First-principles data

Formula  Symmetry  System  Theory  Remark  Result
Ba2V3O9  P21  Br substituting for V (site 2 of 3), 1 in 6  r2SCAN+D3(BJ)-ATM  -  computed gap between filled and empty levels 1.083 eV
Fe₄Co₄Ni₅(100)  I4/m  8.9 Å thick film  r2SCAN  -  net magnetic moment 1.8 μB/atom
ordered In₀.₂₅Ga₀.₇₅Sb  P3m1  -  r2SCAN  -  lattice constant a 4.404 Å; lattice constant c 14.55 Å
WSTe  F4̄3m  -  r2SCAN  -  computed band gap 0.0 eV
VRh5  -  (010) film, about 11 Å thick, with Ir for the outermost Rh  HSE06  -  density of states within about 0.2 eV of the Fermi level 0.666 states/eV per atom
YZrP₂(101̄0)  R3̄m  11.0 Å thick film  PBEsol  -  density of states within about 0.2 eV of the Fermi level 0.520 states/eV per atom
Ag5Al7  Pm  -  r2SCAN  -  lattice constant a 5.677 Å; lattice constant b 3.951 Å; lattice constant c 9.222 Å
delafossite CuInO₂  R3̄m  Pd dopant on an In site (Pd_In), 1 of 7 replaced  PET-OMat-S (machine-learned potential)  -  substitution energy 3.3 eV
SrMgCu₂Si₂  P3̄m1  -  HSE06  -  density of states within about 0.4 eV of the Fermi level 0.341 states/eV per atom
HfNb₂Al₂  P4/mbm  Hg dopant on an Al site (Hg_Al), 1 of 12 replaced  r2SCAN  -  density of states within about 0.4 eV of the Fermi level 0.666 states/eV per atom
BiSbSTe₂  Cm  two-dimensional crystal, 2-layer stack  rSCAN  doubtful  electron affinity 4.1 eV
ordered Ge₀.₈Si₀.₂  C2/m  -  r2SCAN  -  formation energy 0.0 eV/atom